DFT results

With r²SCAN+rVV10, we obtain for GaTeCl (Pnnm, #58) an incompressibility of 22 GPa.
Calculations on Cr3Rh3S8 (P-1, #2) with r2SCAN yield an incompressibility of 99 GPa.
With r2SCAN, we obtain for Dy5Ni2Sb (I4/mcm, #140) an incompressibility of 69 GPa.
Calculations on KInF4 (Cmcm, #63) with r2SCAN yield an incompressibility of 41 GPa.
With r2SCAN, we obtain for perovskite CaNiH3 an incompressibility of 101 GPa.
With r2SCAN, we obtain for Cu4MnSe4 (C2/m) an incompressibility of 61 GPa.
With r2SCAN, we obtain for NbNiAs2 (Pnma, #62) an incompressibility of 159 GPa.
Calculations on ordered K0.8Na0.2Cl (R-3m, #166) with r²SCAN+rVV10 yield an incompressibility of 22 GPa.
With r²SCAN+rVV10, we obtain for AgVAs2S6 (P1, #1) an incompressibility of 35 GPa.
With r2SCAN, we obtain for Sc3ZrIr3 (R-3, #148) (treated as non-magnetic) an incompressibility of 157 GPa.
With r2SCAN, we obtain for Tc2FeSi (Fm-3m) an incompressibility of 267 GPa.
Calculations on AgCu3Se3 (R-3) with r2SCAN yield an incompressibility of 56 GPa.
Calculations on wurtzite-derived BeSiN2 with r²SCAN+rVV10 yield an incompressibility of 238 GPa.
With r2SCAN, we obtain for LiSrAs (Pnma, #62) an incompressibility of 42 GPa.
Calculations on Mg2AgIn8 (P4/mmm, #123) with r2SCAN yield an incompressibility of 46 GPa.
With r2SCAN, we obtain for BeSO4 (I-4, #82) an incompressibility of 36 GPa.
With r²SCAN+U, we obtain for CoCrO4 (Cmcm, #63) an incompressibility of 79 GPa.
Calculations on FeAlO3 (R-3, #148) with r²SCAN+U yield an incompressibility of 233 GPa.
With r²SCAN+rVV10, we obtain for Y2PdSn (P21/m, #11) an incompressibility of 79 GPa.
With r2SCAN, we obtain for Fe2Ni5Al (P4/mmm, #123) an incompressibility of 196 GPa.
Calculations on NiPtSn2 (P-3m1, #164) with r2SCAN yield an incompressibility of 134 GPa.
With r2SCAN, we obtain for Zr7Ir3 (P63mc, #186) an incompressibility of 123 GPa.
Calculations on MgCo2Si (P4/mmm) with r2SCAN yield an incompressibility of 142 GPa.
With r2SCAN, we obtain for Mn2ZnGa (I4/mmm, #139) an incompressibility of 89 GPa.
Calculations on L10-ordered MnGa with r2SCAN yield an incompressibility of 101 GPa.
Calculations on TaRu5Si4 (P4/mmm) with r2SCAN yield an incompressibility of 276 GPa.
Calculations on ordered PbTe0.5S0.5 (R-3m, #166) with r2SCAN yield an incompressibility of 49 GPa.
Calculations on AgZnInTe3 (Cm, #8) with r2SCAN yield an incompressibility of 44 GPa.
Calculations on HgInPSe (R3m, #160) with r2SCAN yield an incompressibility of 59 GPa.
With r2SCAN, we obtain for rhombohedral Cr2S3 an incompressibility of 73 GPa.
Calculations on zinc-blende CdTe (F-43m, #216) with r²SCAN+rVV10 yield an incompressibility of 42 GPa. Experiment gives it a bulk modulus of 42.4 GPa (cubic, 298 K).
With r²SCAN+rVV10, we obtain for Ba3Y4O9 (R32, #155) an incompressibility of 113 GPa.